Computed values

| formula | space group | case | functional | remark | result |
|---|---|---|---|---|---|
| Ti4Pd2SiGe3 | Amm2 | - | DFT (LDA) | - | average DOS within approximately ±0.4 eV of the Fermi level 0.658 states/eV per atom; mixing enthalpy with respect to P4/mbm Ti$_2$PdSi$_2$ and P4/mbm Ti$_2$PdGe$_2$ 2.269 meV atom⁻¹ |
| Sc5Ag4Zn | P4/mmm | - | SOGGA | doubtful: it includes the strain energy of another functional's geometry | E$_{form}$ -0.29 eV atom⁻¹ |
| CaAgGe$_2$ | P2$_1$/m, No. 11 | - | DFT-PBEsol | - | average DOS within approximately ±0.2 eV of the Fermi level 0.254 states/eV per atom |
| InAlP$_2$ | Pm, No. 6 | point defect Mg$_{In}$ (site 3 of 3), 1 in 6 | DFT-r2SCAN | - | lattice constant a 7.028 Å; cell length b 3.949 Å; lattice parameter c 9.871 Å; mean distance between the dopant and its 4 nearest neighbours 2.509 Å; change in cell volume per atom -0.515 % |
| KGaSe$_2$ | C2/c, No. 15 | - | DFT-PBEsol | - | softest optical mode frequency at q = 0 (negative if unstable) 25.05 1/cm |
| L12 AuCu$_3$ | - | point defect Hf$_{Au}$, 1 in 8 | DFT-HSE06 | - | average DOS within approximately ±0.4 eV of the Fermi level 0.266 states/eV per atom |
| zinc-blende SiC | - | point defect Cd$_{Si}$, 1 in 27 | DFT-PBEsol | doubtful | energy of substitution 5.77 eV |
| K$_3$NaAu$_2$Bi$_2$ | Pm, No. 6 | - | DFT-HSE06 | - | lattice constant a 6.370 Å; cell length b 6.494 Å; lattice parameter c 6.815 Å; lattice angle β of the conventional cell 105.9 ° |
| MoRu$_3$Al$_2$ | P4/mmm, No. 123 | - | DFT (LDA) | doubtful: it includes the strain energy of another functional's geometry | E$_{form}$ -0.45 eV atom⁻¹ |
| TaNbAl2F10 | C2/m | - | DFT-r2SCAN | doubtful: the cells may differ in a second way, such as a distortion that only some of them made, so their differences needn't come from the stated change | average DOS within approximately ±0.4 eV of the Fermi level 0.834 states/eV per atom |
| MoWTi₄Al₆ | Cm, No. 8 | - | DFT-r2SCAN | - | E$_{form}$ -0.30 eV atom⁻¹ |
| Zr$_2$CoNiSb$_2$ | Fdd2, No. 43 | point defect Rh$_{Co}$, 1 in 4 | DFT-PBEsol | - | energy of substitution -0.44 eV |
| Ag5Ga4 | I4/mmm | (110) surface, 21.0 Å film | DFT-HSE06 | doubtful: the cells may differ in a second way, such as a distortion that only some of them made, so their differences needn't come from the stated change | work function 4.24 eV |
| Zr6RuIn2 | P-62m | - | DFT-HSE06 | - | atomic volume 21.9 Å3/atom |
| BaPdCuSb2 | P4/nmm | - | DFT-HSE06 | - | calculated band gap 0.00 eV |
| SnSeO$_5$ | C2/c, No. 15 | - | B3PW91 | - | calculated band gap 4.00 eV |
| TeAsI | C2/m, No. 12 | neutral point defect Li$_{i}$, 36-atom cell, from the pure elements | HSE06+D3(BJ) | doubtful: it includes the strain energy of another functional's geometry | defect formation energy -1.24 eV |
| Nb2AgAuIn2 | Amm2 | - | DFT (LDA) | - | average DOS within approximately ±0.4 eV of the Fermi level 0.919 states/eV per atom |
| BaV2CoO8 | P-3 | (10-10) surface, 8.9 Å film | DFT-r2SCAN | - | E$_{vac}$ − E$_{VBM}$ 7.51 eV |
| TaNbRu2 | P4/mmm | - | optB88-vdW | - | average DOS within approximately ±0.4 eV of the Fermi level 1.091 states/eV per atom |
| LiCrBr$_4$ | P2/m, No. 10 | two-dimensional structure, 1 layer | HISS | - | electron band mass 1.00 m0 |
| InGa$_3$Se$_4$ | - | neutral point defect V$_{Ga}$ (site 1 of 3) in a sheet, 32-atom cell | DFT-r2SCAN | - | calculated largest energy gap near the Fermi level 1.499 eV; calculated energy separation between the highest filled and lowest empty states 0.000 eV |
| (110)-oriented VO$_2$ surface | I4/m, No. 87 | 14.1 Å film | DFT-PBEsol | - | net magnetization 0.33 Bohr magnetons per atom |
| Pd5Sn | R32 | (10-10) surface, 6.9 Å film | HSE12s | - | calculated band gap 0.00 eV |
| (001)-oriented TlMnCl$_3$ surface | Pnma, No. 62 | 7.2 Å film | HSE12s | - | electron affinity χ 2.69 eV |
| PtAu8 | I4/mmm | (001) surface, 6.1 Å film | EV93 | doubtful | average DOS within approximately ±0.2 eV of the Fermi level 0.308 states/eV per atom |
| MnFeS3 | P21/m | (010) surface, 8.1 Å film | DFT-HSE06 | - | average DOS within approximately ±0.2 eV of the Fermi level 0.113 states/eV per atom; spin polarization near E$_F$ 100 %; maximum site-projected spin moment 3.405 Bohr magnetons |
| (010)-oriented HfRh$_6$Al$_5$ surface | Cmmm, No. 65 | 12.6 Å film | SevenNet-0 (machine-learned potential) | - | γ$_{surf}$ 1.57 J/m2 |
| HfVPd₃Te₁₀ | P1, No. 1 | neutral Te-site vacancy (site 7 of 10), 30-atom cell | DFT-r2SCAN | - | average DOS within approximately ±0.4 eV of the Fermi level 0.408 states/eV per atom; spin polarization near E$_F$ 15.87 %; total magnetization of the cell 2.803 Bohr magnetons; maximum site-projected spin moment 1.766 Bohr magnetons |
| Hf4Zr3C3N4 | Cm | B substituting for C (site 2 of 3), 1 in 9 | HSE03 | - | average DOS within approximately ±0.4 eV of the Fermi level 0.207 states/eV per atom |
| Ti3Ni3GeSi2 | P-62m | (10-10) surface, 15.8 Å film | DFT (LDA) | - | calculated band gap 0.00 eV |
| (100)-oriented NbWMo$_3$ surface | I4mm, No. 107 | 6.3 Å film | DFT-PBEsol | doubtful: the cells may differ in a second way, such as a distortion that only some of them made, so their differences needn't come from the stated change | γ$_{surf}$ 3.66 J/m2 |